Computed values

C1 Pb1 Y3 in Pm3̄m, point defect Ge_Pb, sublattice concentration 1/8
functional: LDA
remark: doubtful: it includes the strain energy of another functional's geometry
substitution energy E_sub: 0.38 eV